First-principles data

Within r²SCAN, a Ga atom (bonded to 4 O; 3.20 Å from the defect) at an O vacancy holding one H (charge +1; as H on metal; the missing O was bonded to 1 Ga and 2 Zn; nearest metals Ga at 1.7 Å, Zn at 2.2 Å, Zn at 2.3 Å, Ga at 3.2 Å and Ga at 3.4 Å) in amorphous InGaZnO4 (remark: such values missed their lab check; a learned potential made the glass) is found to have a NQCC C_Q for Ga-71 of -27.2 MHz and an EFG asymmetry parameter η of 0.17.
an isolated pair of neutral Li and Cu atoms (lowest electronic state found, spin-unrestricted) was studied in scalar-relativistic r²SCAN, where its net number of unpaired spins at a separation of 1.3 Å equals 0.00, its net number of unpaired spins at a separation of 1.4 Å equals 0.00, its net number of unpaired spins at a separation of 1.5 Å equals 0.00, its net number of unpaired spins at a separation of 1.6 Å equals 0.00 and its net number of unpaired spins at a separation of 1.8 Å equals 0.00.
Within r²SCAN with semicore states, an O atom (bonded to 1 In and 2 Ga at 1.85 to 2.08 Å) in In-Ga-Zn oxide (amorphous, 1:2:1 metal atomic ratio) (defect-free, quenched sample 3) (remark: such values missed their lab check; a learned potential made the glass) is found to have a NQCC C_Q for ¹⁷O of 4.84 MHz.
the gas-phase ion-pair formation e⁻ + HNMe2 → NMe2⁺ + H⁻ + e⁻ (parent molecule: dimethylamine) was studied in r²SCAN-D4//ωB97X-D3(BJ) (remark: not checked against measurements; a ground state's spin is unsure; the ion is taken intact, though it has a lower isomer), where its thermochemical reaction threshold ΔE(0 K) equals 11.62 eV.